First-principles data

Ru adatom on free-standing O-doped 1H-MoTe$_2$ monolayer (one upper-face Te replaced by O) by RPBE on r²SCAN+rVV10 geometries (remark: the same calculation in r2SCAN+rVV10 missed its lab check) → binding energy (at its deepest site, against the free atom, positive if bound) 3.36 eV, energy relative to the free atom (at the transition state for passing through) -1.86 eV, energy relative to an adatom on the pristine sheet (at its deepest site) -1.20 eV, energy relative to an adatom on the pristine sheet (at the transition state for passing through) 0.30 eV
aqueous cleavage of the Si-H bond of Si(OSiH3)(SiH3)2-H (a cluster model of silicon's native oxide) by F⁻, 3 additional explicit water molecules, 1 M etchant, associative mechanism by B3LYP-D4/C-PCM (remark: this method missed its lab check) → Gibbs energy rise at 25 °C (between the two points that set ωB97M-V's barrier) 103.7 kJ/mol
3C-SiC (F-43m), Fe on Si's site, in its lowest form at each charge by DD-r²SCAN (remark: the spin is unsure; not checked against measurements) → relaxation volume (charge +1, Fermi level at the valence band top) 0.3 Å³, relaxation volume (charge +1, Fermi level at the conduction band bottom) 0.0 Å³, slope of the formation energy with tensile biaxial strain in the (001) plane (charge +1, Fermi level at the valence band top, minimum over orientations) -17 meV/%, slope of the formation energy with tensile biaxial strain in the (001) plane (charge +1, Fermi level at the valence band top, maximum over orientations) 15 meV/%, slope of the formation energy with tensile strain under uniaxial stress along [110] (charge +1, Fermi level at the valence band top, minimum over orientations) -9 meV/%, slope of the formation energy with tensile strain under uniaxial stress along [110] (charge +1, Fermi level at the valence band top, maximum over orientations) 8 meV/%
single ruthenium adatom on Co(0001) whose surface layer is a quarter Mn by r²SCAN+rVV10 (remark: this method missed its lab check on metal adatoms; functionals disagree on its spin; the added element's arrangement is assumed) → adsorption energy from the free atom (negative if bound) -5.632 eV
HfCl$_3$ adsorbate on the Hf/N-terminated HfN(100) facet by RPBE//rev-vdW-DF2 (remark: the same calculation in rev-vdW-DF2 missed its lab check on binding energies) → harmonic free energy of adsorption at 10 Pa (200 °C) -1.09 eV, harmonic free energy of adsorption at 10 Pa (300 °C) -0.80 eV, harmonic free energy of adsorption at 10 Pa (400 °C) -0.52 eV
amorphous SiO$_2$ with 4.1×10¹⁴ OH/cm², reaction O-H* + (O)2Zr(C5H5)(NMe2)* → (O)3Zr(C5H5)* + HNMe2 (later ligand exchange; following O-H* + ZrCp(NMe2)3 → O-Zr(C5H5)(NMe2)2* + HNMe2 and then O-H* + O-Zr(C5H5)(NMe2)2* → (O)2Zr(C5H5)(NMe2)* + HNMe2; the grafted Zr is bonded to two O of the surface), A = 1.45 nm² per surface cell by RPBE//r²SCAN+rVV10 (remark: r2SCAN+rVV10 missed its lab check on barriers; may be largely strain; one patch of a glass that a learned potential made) → activation barrier 0.19 eV, reverse barrier (from the adsorbed products) 0.14 eV, overall barrier (largest rise from any state to a later one, desorption included) 0.19 eV
low-density amorphous InGaZnO$_4$ (5.53 g/cm³), Ga atom (neighbours O at 1.82, 1.86, 1.90 and 1.91 Å; nearest metal In at 3.03 Å), sample 4, generated by quenching, no defect introduced by LAK ΔSCF on r²SCAN geometries (remark: not checked against measurements; a learned potential made the glass) → core-level Ga 2p binding-energy shift (relative to its element's mean in the defect-free film) 0.24 eV
adsorbate-free Mo(110), Si atom (bonded to N and 3 C; one of 2 alike) of intact adsorbed SiMe3(NHSiMe3), at a coverage of 0.89/nm² by r²SCAN on r²SCAN+rVV10 geometries → Bader charge of Si (ground state) 2.85 e
free-standing (0001) film of 12 cation layers cut from layered hexagonal (P63/mmc) AlN, orientation given in the axes of a 3.3 × 3.3 × 4.1 Å cell, both faces clean by one-shot HSE06 on r²SCAN+rVV10 orbitals and geometries (remark: this method missed its lab check; the k-mesh can miss a band edge) → ionisation energy (from the bulk band edge, mean of both faces) 5.59 eV
WSi$_2$ (tungsten disilicide) (I4/mmm), free-standing [001] nanowire (d = 0.63 nm), modeled as a periodic W$_6$Si$_{12}$ cell of 18 atoms by PBEsol + non-self-consistent spin-orbit coupling on rescaled r²SCAN geometries → density of states at the Fermi level 0.686 states/(eV atom)
adsorbate-free Rh(111), C atom (bonded to 3 H and N; one of 6 alike) of intact adsorbed HfCp(NMe2)3, at a coverage of 1.01/nm² by RPBE ΔSCF on r²SCAN+rVV10 geometries (remark: its lab check passed, but had no case like this) → core-level C 1s binding energy (from the Fermi level, calibrated to one measured line) 285.40 eV
HfCl4 adsorbed on fluorinated monoclinic HfO2(001), with 7.6 bridging F per nm², coverage 0.95 per nm², intact by RPBE-D3//r²SCAN+rVV10 (remark: not checked against measurements; one of several forms of this termination; the surface is metastable, as it has a lower form) → adsorption energy (negative if bound) -1.71 eV
TiO$_2$ (rutile phase, 8-f.u. supercell, 1 Ti replaced with Zr), (001) film at -2% biaxial strain, space group C2, the ideal rutile cell's axes a ≤ b, single domain at 0 K and fixed strain by DFT (LDA) (remark: the same calculation in r2SCAN+rVV10 missed its lab check; functionals disagree on whether it's polar; the cell is polar, so this may be a frozen ferroelectric's response; undoped rutile TiO2 comes out much too soft) → mean static permittivity 187, static permittivity normal to the film 221, static permittivity along a 170, static permittivity along b 170, static permittivity along c 221
gas-phase reaction W(NtBu)2(OiPr)2 → W(NtBu)2(OiPr) + OiPr by r²SCAN-D4//PBE0-D3(BJ) (remark: not checked against measurements) → bond dissociation enthalpy at 298 K 420.5 kJ/mol
Si(100)-2×1 saturated with one OH and one H per dimer (OH groups aligned on one side of the row), cell's unreacted O-H bonds (2, held in place) around the step O-H* + MoO2Cl2 → O-MoO2Cl* + HCl, in-plane cell area of 1.2 nm² by PBEsol Born charges (remark: not checked against measurements; rough, from few k-points) → summed infrared intensity of their stretches (before the step, field normal to the surface) 35 km/mol
Si$_2$N$_2$O/Si(001), Si dangling bond (backed by three Si, a centre of the Pb family) near the interface, 0.8 Å into the Si from interface 1, total charge -1, reaction: Si-H + H in a bond of the channel → bare Si + H2 by r²SCAN + transition-state theory with a kT/h prefactor (remark: one path at one site in one model; the bonds that change differ from those named; the same calculation in HSE06 missed its lab check) → log10 of the zero-point-corrected forward rate per second (at 125 °C) 1.2, log10 of the zero-point-corrected forward rate per second (at 400 °C) 6.2
(001) germanium with a nitrided GeO$_2$ dielectric, Ge atom (bonded to 1 H at 1.52 Å and 3 Ge at 2.41 to 2.44 Å; 0.9 Å into the Ge from the interface) in a stack by PBEsol ΔSCF on HSE06 geometries (remark: atoms' shifts narrowly missed their lab check; one small model of the interface) → core-level Ge 2p binding-energy shift (relative to the mean line inside the Ge) -0.09 eV, initial-state part of the Ge 2p shift (relative to the mean line inside the Ge) -0.25 eV, final-state (screening) part of the Ge 2p shift (relative to the mean line inside the Ge) 0.16 eV
6-layer WSe$_2$ slab with the stacking sequence AbA BcB AbA BcB AbA BcB, stacking listed bottom to top, anions in uppercase by rev-vdW-DF2 (remark: not checked against measurements) → mean electrostatic potential at layer 2's atoms minus layer 1's (from the bottom) -40.9 mV, mean electrostatic potential at layer 3's atoms minus layer 2's (from the bottom) 50.5 mV, mean electrostatic potential at layer 4's atoms minus layer 3's (from the bottom) -50.3 mV, mean electrostatic potential at layer 5's atoms minus layer 4's (from the bottom) 50.3 mV, mean electrostatic potential at layer 6's atoms minus layer 5's (from the bottom) -61.0 mV
amorphous InGaZnO_x (In/Ga/Zn molar ratio 1/3/6), O atom (bonded to 2 Ga and 2 Zn; 3.30 Å from the defect) at interstitial H (charge +1; as a hydroxyl; nearest metals Zn at 2.4 Å, Ga at 2.5 Å, Zn at 2.6 Å, Zn at 2.8 Å and Zn at 2.9 Å) by DFT (r2SCAN) (remark: not checked against measurements; a learned potential made the glass; without the cell's charged background, about 0.2 eV higher per unit of positive charge; with the core hole its sign may differ) → initial-state O 1s binding-energy shift (relative to its element's mean in the defect-free film) 0.88 eV, initial-state O 1s binding-energy shift (relative to the same atom without the defect) 0.43 eV
GaN (gallium nitride) (P6$_3$mc), N monovacancy at an I₂-type intrinsic stacking fault on the (0001) plane, defect charge of +1 by DFT (r2SCAN) (remark: not checked against measurements) → segregation energy (on the site nearest the fault plane, negative if bound, from the side of the polar fault on which the guest's energy is lower) 0.049 eV, segregation energy (on the lowest site near the fault, negative if bound, from the side of the polar fault on which the guest's energy is lower) 0.017 eV
P + Ga system (two neutral atoms in free space), lowest-energy electronic solution found, vs. two non-interacting atoms by scalar-relativistic LDA (remark: not checked against measurements) → interaction energy (1.8 Å apart) -1.488 eV, interaction energy (2 Å apart) -2.519 eV
the gas-phase dissociation IrCl2(OH)⁻ → IrCl(OH) + Cl⁻ by ωB97M-V//ωB97X-D3(BJ) (remark: not checked against measurements) → dissociation energy at 0 K 2.09 eV
the gas-phase dissociation GeMe3(NH2) → GeMe3 + NH2 by PBE0-D3(BJ)//ωB97X-D3(BJ) (remark: not checked against measurements) → bond dissociation energy at 0 K 3.66 eV
loss of neutral SiH$_3$ from Zr(SiH$_3$)$_4$⁻ to form Zr(SiH$_3$)$_3$⁻ in the gas phase by ωB97M-V//ωB97X-D3(BJ) (remark: not checked against measurements) → dissociation energy at 0 K 2.82 eV
anatase TiO$_2$ co-doped with 1 Mg substituting for Ti and 2 interstitial H per 8 formula units, most stable configuration found, fully relaxed cell, P1 symmetry by DFT-PBEsol (remark: not checked against measurements) → theoretical band gap 2.1 eV
Ga DB (As_2O back-bonded) near Al$_2$O$_3$/GaAs(001) with Ga termination, 0.5 Å into the GaAs from interface 2, the lower cation-terminated (001) face of GaAs against Al2O3, total charge 0, reaction: Ga• + H2O → Ga-OH + H by LC-ωPBE (remark: one path at one site in one model; the released atom ends up bonded, not free; the products have a lower arrangement; not checked against measurements) → energy of the final state relative to the neutral dangling bond alone and H2O in the gas -0.32 eV
tetragonal barium titanate (P4mm), Hf$_{\mathrm{Ba}}$ by DD-RSH-CAM (remark: the perfect host is probably unstable at 0 K; a further charge may be stable) → highest stable charge 2 e, lowest stable charge 0.00 e
electron-impact cracking of SiFBrI gas to SiFI⁺ + Br + 2e⁻ by B2GP-PLYP-D3(BJ)//ωB97X-D3(BJ) (remark: not checked against measurements) → thermochemical threshold energy at 0 K 11.51 eV
clean TiN(100) surface, C atom (bonded to 3 H and C; one of 3 alike) of intact adsorbed AlEt3, at a coverage of 0.86/nm² by PBEsol ΔSCF on r²SCAN+rVV10 geometries (remark: not checked against measurements; the hole is probably overscreened in this small cell) → core-level C 1s binding-energy shift (relative to C bonded to 3 H and C in gaseous AlEt3, after adding the adsorbate-free surface's work function) -1.94 eV
the aqueous cleavage of the Si-O bond of Si(OSi(OH)3)(OH)2-OSi(OH)3 (a cluster model of SiO2) by HF2⁻, 3 further explicit waters, etchant at 1 mol/L, an alternative to the lowest path found, associative path by r²SCAN-D4/SMD//B3LYP-D4 (remark: this method missed its lab check) → Gibbs energy barrier at 25 °C (largest rise from the reactants or any minimum reached first) 43.1 kJ/mol
Al(CH$_3$) adsorbed on Ir(111), in-plane cell area 1.03 nm² by rev-vdW-DF2 → work function (1.0 per nm²) 5.30 eV, mean Bader charge per adsorbate (1.0 per nm²) 1.37 e, work function (2.9 per nm²) 4.83 eV, mean Bader charge per adsorbate (2.9 per nm²) 1.35 e, work function (3.9 per nm²) 4.70 eV, mean Bader charge per adsorbate (3.9 per nm²) 1.35 e
orthorhombic HfO$_2$(100) slab supported on non-crystalline SiO$_2$, added O atom (bonded to 2 Si at 1.60 to 1.66 Å with an angle of 130°; 4.1 Å into the amorphous SiO2 from the interface) at interstitial O (charge -2; 4.1 Å into the amorphous SiO2 from the interface) in a stack by PBEsol ΔSCF on HSE06 geometries (remark: atoms' shifts narrowly missed their lab check; one small model of the interface; atoms move off their sites; includes this model's interface dipole) → final-state (screening) part of the O 1s shift (relative to the mean line inside the orthorhombic HfO2 without the defect) 1.56 eV